Simulation summary

formula & case & functional & remark & ¹⁷O QCC (C_Q) [MHz] & asymmetry parameter of the nuclear quadrupole interaction \\
\hline
InGaZnO$_{4}$ (amorphous, quench rate = 270 K/ps) & O atom (bonded to 2 Ga and 1 Zn; to 2 Ga and 2 Zn without the defect; 3.54 Å from the defect) at an O vacancy (charge +2; the missing O was bonded to 1 In and 2 Zn; nearest metals Zn at 2.6 Å, Zn at 2.7 Å, In at 3.1 Å, Zn at 3.5 Å and Ga at 3.6 Å) & r²SCAN & such values missed their lab check; a learned potential made the glass; includes a lasting rearrangement of the glass & 4.84 & 0.83 \\